Computed values

r2SCAN run on HfAg₃ in P4/nmm finished: near-Fermi-level density of states (DOS, window half-width ≈ 0.4 eV) = 0.329 states/eV per atom
PBEsol run on GdCd₂ in P6/mmm, substitutional Lu impurity at the Gd site, x_Lu = 25% finished: near-Fermi-level density of states (DOS, window half-width ≈ 0.4 eV) = 1.135 states/eV per atom, spin polarization ratio near the Fermi energy = -37.12 %, net spin magnetization integrated over the cell = 22.38 μB, largest local spin magnetic moment μ_spin = 7.228 μB
rMS-RPBEl run on GeSi₃C₃Sn in P1 finished: near-Fermi-level density of states (DOS, window half-width ≈ 0.4 eV) = 0.134 states/eV per atom
r2SCAN run on HfNb₄C₃ in P6₃/mmc finished: near-Fermi-level density of states (DOS, window half-width ≈ 0.4 eV) = 0.536 states/eV per atom